formula; case; functional; remark; result
hydroxylated alpha-Al₂O₃ (0001) surface with 15.3 bridging OH groups per square nanometre; "reaction O-H* + O-SiMe2(NMe2)* → (O)2SiMe2* + HNMe2 (later ligand exchange; following O-H* + SiMe2(NMe2)2 → O-SiMe2(NMe2)* + HNMe2; the grafted Si is bonded to one O of the surface), 1.37 nm² slab cell"; r²SCAN+rVV10; -; "Bader charge of the reacting O atom at the transition state -1.61 e; Bader charge of the reacting H atom at the transition state 0.55 e; Bader charge of the reacting Si atom at the transition state 3.08 e; Bader charge of the reacting N atom at the transition state -1.35 e"
a-SiO₂ with an OH site density of 4.1 sites/nm²; "reaction O-H* + Hf(MeCp)2Me(OMe) → O-Hf(MeCp)2(OMe)* + CH4 (Hf(MeCp)2Me(OMe) = methoxo(methyl)bis(methylcyclopentadienyl)hafnium) at a full inhibitor layer of butylphosphonic acid (bound by BuPO3H2 + OH* → PC4H10O3* + H2O; 3.4 per nm²), less one molecule per cell,, lateral cell area: 1.45 nm²"; r²SCAN+rVV10; "a spectator ligand has slipped on or left its metal; one patch of a glass that a learned potential made; the slab has a lower form"; "Bader charge of the reacting O atom at the transition state -1.52 e; Bader charge of the reacting H atom at the transition state 0.47 e; Bader charge of the reacting Hf atom at the transition state 2.40 e; Bader charge of the reacting C atom at the transition state -0.42 e"
a-HfO₂ with an OH site density of 6.7 sites/nm²; "reaction O-H* + HfCp(NMe2)3 → O-Hf(C5H5)(NMe2)2* + HNMe2 (HfCp(NMe2)3 = (cyclopentadienyl)tris(dimethylamido)hafnium) at a full inhibitor layer of ethanol (bound by EtOH + OH* → C2H5O* + H2O; 5.9 per nm²), lateral cell area: 1.19 nm²"; r²SCAN+rVV10; "a surface atom is drawn up, over an unknown barrier; an unconfirmed saddle; one patch of a glass that a learned potential made"; "Bader charge of the reacting O atom at the transition state -1.29 e; Bader charge of the reacting H atom at the transition state 0.53 e; Bader charge of the reacting Hf atom at the transition state 2.37 e; Bader charge of the reacting N atom at the transition state -1.24 e"